Within r2SCAN+rVV10 + harmonic transition-state theory on rescaled r2SCAN geometries and vibrations, I migration by the interstitial mechanism in Ti2N in P42/mnm (in the fastest direction, along [001]) (remark: not checked against measurements; the lowest interstitial has a host atom off its site, which may take a high barrier to reach; in the undisturbed crystal it would dissolve less, bind to vacancies more strongly and perhaps move faster; the small cell strains the interstitial, raising its energy; the small cell strains the saddle, raising its energy; one saddle of the network is mostly a move of host atoms, with an assumed prefactor; most of the impurity would be trapped at vacancies, so a measured diffusivity would be lower; reaching this path from the most stable site may cost more) is found to have a common logarithm of the diffusion constant in m² s⁻¹ at 100 °C of -14.9, a common logarithm of the diffusion constant in m² s⁻¹ at 400 °C of -11.7, a common logarithm of the diffusion constant in m² s⁻¹ at 800 °C of -10.2, an activation energy for diffusion from the Arrhenius slope at 400 °C of 0.53 eV and a common logarithm of the diffusion frequency factor D₀ in m²/s at 400 °C of -7.7.
Within RPBE + harmonic transition-state theory on rescaled r2SCAN geometries and vibrations, interstitial He ($\mathrm{He_{i}}$) diffusion in cubic platinum in Fm$\bar{3}$m, No. 225 (remark: not checked against measurements; run without spin, though r2SCAN would give the crystal moments; in at least one functional the barrier is too small to resolve; rough, as the barrier is comparable to kT; most of the impurity would be trapped at vacancies, so a measured diffusivity would be lower) is found to have a common logarithm of the diffusion constant in m² s⁻¹ at 100 °C of -6.8, a common logarithm of the diffusion constant in m² s⁻¹ at 400 °C of -6.9, a common logarithm of the diffusion constant in m² s⁻¹ at 800 °C of -6.9, an activation energy for diffusion from the Arrhenius slope at 400 °C of 0.00 eV and a common logarithm of the diffusion frequency factor D₀ in m²/s at 400 °C of -6.9.
Interstitial Cl ($\mathrm{Cl_{i}}$) diffusion in hexagonal palladium silicide in P$\bar{6}$2m, No. 189 (Cl displacing Pd from its site, fastest direction, diffusion almost isotropic) was studied in PBEsol + harmonic transition-state theory on rescaled r2SCAN geometries and vibrations (remark: not checked against measurements; the whole cell distorts at a saddle, so it may depend much on the cell's size; the small cell strains the saddle, raising its energy; the barrier within one plane is at rougher settings; one hop wasn't confirmed by a DFT saddle, so a barrier may be higher; a lower path may have been missed), where its common logarithm of the diffusion constant in m² s⁻¹ at 100 °C equals -36.3, its common logarithm of the diffusion constant in m² s⁻¹ at 400 °C equals -22.8, its common logarithm of the diffusion constant in m² s⁻¹ at 800 °C equals -16.5, its activation energy for diffusion from the Arrhenius slope at 400 °C equals 2.24 eV and its common logarithm of the diffusion frequency factor D₀ in m²/s at 400 °C equals -6.0.
Interstitial B ($\mathrm{B_{i}}$) diffusion in orthorhombic molybdenum mononitride in Pnma, No. 62 (B replacing N at rest, the N atom expelled, D along [100] (slowest direction)) was studied in r2SCAN + harmonic transition-state theory (remark: not checked against measurements; most of the impurity would be trapped at vacancies, so a measured diffusivity would be lower), where its common logarithm of the diffusion constant in m² s⁻¹ at 100 °C equals -35.1, its common logarithm of the diffusion constant in m² s⁻¹ at 400 °C equals -22.4, its common logarithm of the diffusion constant in m² s⁻¹ at 800 °C equals -16.6, its activation energy for diffusion from the Arrhenius slope at 400 °C equals 2.10 eV and its common logarithm of the diffusion frequency factor D₀ in m²/s at 400 °C equals -6.7.
a single Cl atom inserted into amorphous W$_{4}$N (over-barrier hopping only, averaged over simulation cells) was studied in RPBE + harmonic transition-state theory on rescaled r2SCAN geometries and vibrations (remark: not checked against measurements; a most stable site has a host atom moved to another place, and a lower one may have been missed; an unconverged hop may be higher; mostly host atoms move at a saddle, so the prefactor is poor; for H in metallic glasses such barriers are mostly above the measured ones; a learned potential made the glass; may be off by several orders of magnitude), where its decadic logarithm of the 25 °C diffusion constant in m²/s equals -56.9, its decadic logarithm of the 100 °C diffusion constant in m²/s equals -46.8 and its decadic logarithm of the 400 °C diffusion constant in m²/s equals -29.0.
Interstitial Cl ($\mathrm{Cl_{i}}$) diffusion in hexagonal Ti$_{2}$AlN in P6$_{3}$/mmc, No. 194 (transport along [001], the axis of lowest mobility) was studied in RPBE + harmonic transition-state theory on rescaled r2SCAN geometries and vibrations (remark: not checked against measurements; one saddle of the network is mostly a move of host atoms, with an assumed prefactor; most of the impurity would be trapped at vacancies, so a measured diffusivity would be lower), where its common logarithm of the diffusion constant in m² s⁻¹ at 100 °C equals -67.8, its common logarithm of the diffusion constant in m² s⁻¹ at 400 °C equals -39.9, its common logarithm of the diffusion constant in m² s⁻¹ at 800 °C equals -27.0, its activation energy for diffusion from the Arrhenius slope at 400 °C equals 4.62 eV and its common logarithm of the diffusion frequency factor D₀ in m²/s at 400 °C equals -5.3.
O migration by the interstitial mechanism in VC in Fm-3m (at rest O takes a site of C and pushes that atom out) was studied in RPBE + harmonic transition-state theory on rescaled r2SCAN geometries and vibrations (remark: not checked against measurements; run without spin, though r2SCAN would give the crystal moments; a lower path may have been missed; most of the impurity would be trapped at vacancies, so a measured diffusivity would be lower), where its common logarithm of the diffusion constant in m² s⁻¹ at 100 °C equals -54.6, its common logarithm of the diffusion constant in m² s⁻¹ at 400 °C equals -33.3, its common logarithm of the diffusion constant in m² s⁻¹ at 800 °C equals -23.5, its activation energy for diffusion from the Arrhenius slope at 400 °C equals 3.54 eV and its common logarithm of the diffusion frequency factor D₀ in m²/s at 400 °C equals -6.8.
a single Ar atom inserted into amorphous Ta$_{2}$N (over-barrier hopping only, averaged over simulation cells) was studied in PBEsol + harmonic transition-state theory on rescaled r2SCAN geometries and vibrations (remark: not checked against measurements; the glass itself settled at a site, which makes this unsure; the chain of hops may not join up in DFT; mostly host atoms move at a saddle, so the prefactor is poor; a most stable site has a host atom moved to another place, and a lower one may have been missed; leaves out a cell with no converged saddle; for H in metallic glasses such barriers are mostly above the measured ones; a learned potential made the glass; may be off by several orders of magnitude), where its decadic logarithm of the 25 °C diffusion constant in m²/s equals -92.0, its decadic logarithm of the 100 °C diffusion constant in m²/s equals -74.9 and its decadic logarithm of the 400 °C diffusion constant in m²/s equals -44.6.
Interstitial Ar ($\mathrm{Ar_{i}}$) diffusion in orthorhombic rhodium silicide in Pnma, No. 62 (Ar replacing Si at rest, the Si atom expelled, D along [100] (slowest direction)) was studied in r2SCAN+rVV10 + harmonic transition-state theory on rescaled r2SCAN geometries and vibrations (remark: not checked against measurements; the small cell strains the interstitial, raising its energy; the small cell strains the saddle, raising its energy; one saddle of the network is mostly a move of host atoms, with an assumed prefactor; a lower path may have been missed; most of the impurity would be trapped at vacancies, so a measured diffusivity would be lower), where its common logarithm of the diffusion constant in m² s⁻¹ at 100 °C equals -30.2, its common logarithm of the diffusion constant in m² s⁻¹ at 400 °C equals -19.5, its common logarithm of the diffusion constant in m² s⁻¹ at 800 °C equals -14.6, its activation energy for diffusion from the Arrhenius slope at 400 °C equals 1.77 eV and its common logarithm of the diffusion frequency factor D₀ in m²/s at 400 °C equals -6.2.
Within RPBE + harmonic transition-state theory on rescaled r2SCAN geometries and vibrations, interstitial P ($\mathrm{P_{i}}$) diffusion in hexagonal tantalum disilicide in P6$_{2}$22, No. 180 (kick-out path with P replacing lattice Si, fastest axis [001]) (remark: not checked against measurements; one saddle of the network is mostly a move of host atoms, with an assumed prefactor; most of the impurity would be trapped at vacancies, so a measured diffusivity would be lower) is found to have a common logarithm of the diffusion constant in m² s⁻¹ at 100 °C of -14.9, a common logarithm of the diffusion constant in m² s⁻¹ at 400 °C of -11.1, a common logarithm of the diffusion constant in m² s⁻¹ at 800 °C of -9.4, an activation energy for diffusion from the Arrhenius slope at 400 °C of 0.63 eV and a common logarithm of the diffusion frequency factor D₀ in m²/s at 400 °C of -6.4.
Interstitial B ($\mathrm{B_{i}}$) diffusion in tetragonal iridium oxide in P4$_{2}$/mnm, No. 136 (direction of minimum diffusivity, lying in the (001) plane) was studied in r2SCAN + harmonic transition-state theory (remark: not checked against measurements; most of the impurity would be trapped at vacancies, so a measured diffusivity would be lower), where its common logarithm of the diffusion constant in m² s⁻¹ at 100 °C equals -46.5, its common logarithm of the diffusion constant in m² s⁻¹ at 400 °C equals -28.4, its common logarithm of the diffusion constant in m² s⁻¹ at 800 °C equals -20.0, its activation energy for diffusion from the Arrhenius slope at 400 °C equals 3.01 eV and its common logarithm of the diffusion frequency factor D₀ in m²/s at 400 °C equals -5.9.
Within r2SCAN + harmonic transition-state theory, interstitial O ($\mathrm{O_{i}}$) diffusion in hexagonal niobium nitride in P$\bar{6}$m2, No. 187 (along [001], the fastest diffusion direction) (remark: not checked against measurements; a lower path may have been missed; most of the impurity would be trapped at vacancies, so a measured diffusivity would be lower) is found to have a common logarithm of the diffusion constant in m² s⁻¹ at 100 °C of -52.1, a common logarithm of the diffusion constant in m² s⁻¹ at 400 °C of -31.5, a common logarithm of the diffusion constant in m² s⁻¹ at 800 °C of -22.0, an activation energy for diffusion from the Arrhenius slope at 400 °C of 3.42 eV and a common logarithm of the diffusion frequency factor D₀ in m²/s at 400 °C of -5.9.
Within PBEsol + harmonic transition-state theory on rescaled r2SCAN geometries and vibrations, a single C atom inserted into amorphous W$_{36}$Si$_{14}$N$_{50}$ (over-barrier hopping only, averaged over simulation cells) (remark: not checked against measurements; a cell of the glass isn't fully settled; the settled glass's own saddles weren't calculated, which makes the barrier unsure; a most stable site has a host atom moved to another place, and a lower one may have been missed; the glass itself settled at a site, which makes this unsure; the glass itself settled at a saddle, which makes this unsure; leaves out a cell with no converged saddle; for H in metallic glasses such barriers are mostly above the measured ones; a learned potential made the glass; may be off by several orders of magnitude) is found to have a decadic logarithm of the 25 °C diffusion constant in m²/s of -60.3, a decadic logarithm of the 100 °C diffusion constant in m²/s of -49.5 and a decadic logarithm of the 400 °C diffusion constant in m²/s of -30.4.
Within PBEsol + harmonic transition-state theory on rescaled r2SCAN geometries and vibrations, interstitial F ($\mathrm{F_{i}}$) diffusion in hexagonal molybdenum phosphide in P$\bar{6}$m2, No. 187 (direction of minimum diffusivity, lying in the (001) plane) (remark: not checked against measurements) is found to have a common logarithm of the diffusion constant in m² s⁻¹ at 100 °C of -35.7, a common logarithm of the diffusion constant in m² s⁻¹ at 400 °C of -22.3, a common logarithm of the diffusion constant in m² s⁻¹ at 800 °C of -16.1, an activation energy for diffusion from the Arrhenius slope at 400 °C of 2.22 eV and a common logarithm of the diffusion frequency factor D₀ in m²/s at 400 °C of -5.7.
Within r2SCAN + harmonic transition-state theory, interstitial He ($\mathrm{He_{i}}$) diffusion in cubic nickel monoaluminide in Pm$\bar{3}$m, No. 221 (remark: not checked against measurements; rough, as the barrier is comparable to kT; most of the impurity would be trapped at vacancies, so a measured diffusivity would be lower) is found to have a common logarithm of the diffusion constant in m² s⁻¹ at 100 °C of -7.3, a common logarithm of the diffusion constant in m² s⁻¹ at 400 °C of -7.1, a common logarithm of the diffusion constant in m² s⁻¹ at 800 °C of -7.0, an activation energy for diffusion from the Arrhenius slope at 400 °C of 0.04 eV and a common logarithm of the diffusion frequency factor D₀ in m²/s at 400 °C of -6.8.
Within RPBE + harmonic transition-state theory on rescaled r2SCAN geometries and vibrations, interstitial He ($\mathrm{He_{i}}$) diffusion in hexagonal Ti$_{2}$AlC in P6$_{3}$/mmc, No. 194 (fast-diffusion direction, parallel to the (001) plane) (remark: not checked against measurements) is found to have a common logarithm of the diffusion constant in m² s⁻¹ at 100 °C of -12.2, a common logarithm of the diffusion constant in m² s⁻¹ at 400 °C of -9.7, a common logarithm of the diffusion constant in m² s⁻¹ at 800 °C of -8.6, an activation energy for diffusion from the Arrhenius slope at 400 °C of 0.42 eV and a common logarithm of the diffusion frequency factor D₀ in m²/s at 400 °C of -6.6.